{"formula": "ZrTe3", "sg": "P21/m", "xc": "r²SCAN+D4", "ΔEf [eV atom⁻¹]": -0.83}
{"formula": "Sn5O6", "sg": "P21/c", "xc": "r²SCAN", "ΔEf [eV atom⁻¹]": -1.50}
{"formula": "GdMgBO4", "sg": "P21/c", "xc": "r²SCAN", "ΔEf [eV atom⁻¹]": -3.12}
{"formula": "NaSr2SbO4", "sg": "Pmn21", "xc": "r²SCAN", "ΔEf [eV atom⁻¹]": -2.33}
{"formula": "ScTi4N4", "sg": "I4/m", "xc": "r²SCAN", "ΔEf [eV atom⁻¹]": -1.82}
{"formula": "NaPrBiScO6", "sg": "Pc", "xc": "r²SCAN", "ΔEf [eV atom⁻¹]": -2.51}
{"formula": "CsHf24Sb20Te8", "sg": "P-6m2", "xc": "r²SCAN+rVV10", "ΔEf [eV atom⁻¹]": -0.70}
{"formula": "CuAlSi2N4", "sg": "Pc", "xc": "r²SCAN", "ΔEf [eV atom⁻¹]": -1.07}
{"formula": "La2Mg3Si3O12", "sg": "I41/acd", "xc": "r²SCAN", "ΔEf [eV atom⁻¹]": -3.23}
{"formula": "NaLi2SF", "sg": "I4/mcm", "xc": "r²SCAN+rVV10", "ΔEf [eV atom⁻¹]": -2.01}
{"formula": "CsNi4P3", "sg": "P4/mmm", "xc": "r²SCAN", "ΔEf [eV atom⁻¹]": -0.53}
{"formula": "NiAl5O9", "sg": "Cc", "xc": "r²SCAN+U", "ΔEf [eV atom⁻¹]": -2.97}
{"formula": "RaCa7W7MoO32", "sg": "C2", "xc": "r²SCANh", "ΔEf [eV atom⁻¹]": -2.81}
{"formula": "Ag3As2O7", "sg": "C2/c", "xc": "r²SCAN", "ΔEf [eV atom⁻¹]": -0.86}
{"formula": "Sc2Sn3Cl12", "sg": "Pm", "xc": "r²SCAN+rVV10", "ΔEf [eV atom⁻¹]": -1.77}
{"formula": "Ba4Pt3CuAlSi3", "sg": "R3", "xc": "r²SCAN", "ΔEf [eV atom⁻¹]": -0.87}
{"formula": "AlSiAsO6", "sg": "P42nm", "xc": "r²SCAN+rVV10", "ΔEf [eV atom⁻¹]": -2.48}
{"formula": "TaRe7Te8Se8Cl32", "sg": "P1", "xc": "HSE06+D3", "ΔEf [eV atom⁻¹]": -0.69}
{"formula": "FeIr3", "sg": "Pm-3m", "xc": "r²SCAN", "ΔEf [eV atom⁻¹]": -0.08}
{"formula": "RhCu7Al6", "sg": "R3m", "xc": "r²SCAN", "ΔEf [eV atom⁻¹]": -0.35}
{"formula": "NaCuO2", "sg": "Pmmn", "xc": "r²SCAN+U+rVV10", "ΔEf [eV atom⁻¹]": -1.10}
{"formula": "Gd8MnGa7O24", "sg": "P21/c", "xc": "r²SCAN", "ΔEf [eV atom⁻¹]": -2.94}
{"formula": "Ca3Cu2Al2O5S2", "sg": "I4/mmm", "xc": "r²SCAN", "ΔEf [eV atom⁻¹]": -2.52}
{"formula": "KW2O4F5", "sg": "C2/c", "xc": "HSE06+D3", "ΔEf [eV atom⁻¹]": -2.49}
{"formula": "Sc2CS", "sg": "R-3m", "xc": "r²SCAN", "ΔEf [eV atom⁻¹]": -1.55}
{"formula": "InPO4", "sg": "Imma", "xc": "r²SCAN+rVV10", "ΔEf [eV atom⁻¹]": -2.24}
{"formula": "Fe8Sn3Se19", "sg": "P21/c", "case": "NSP calculation", "xc": "r²SCAN+rVV10", "ΔEf [eV atom⁻¹]": -0.33}
{"formula": "K2Ni9In7Sb4", "sg": "R-3m", "xc": "r²SCAN+rVV10", "ΔEf [eV atom⁻¹]": -0.26}
{"formula": "Mg6Se5S", "sg": "C2/m", "xc": "r²SCAN", "ΔEf [eV atom⁻¹]": -1.49}
{"formula": "BiTa3O9", "sg": "P-3m1", "xc": "r²SCAN", "ΔEf [eV atom⁻¹]": -2.71}
{"formula": "Y6N5", "sg": "C2/m", "xc": "r²SCAN", "ΔEf [eV atom⁻¹]": -1.77}
{"formula": "Mg2SiO4", "sg": "Imma", "xc": "HSE", "ΔEf [eV atom⁻¹]": -2.88, "expt.": "Mg2SiO4 (forsterite, Pnma): formation enthalpy -2174.4 kJ/mol (298 K, assessed for consistency with phase equilibria)"}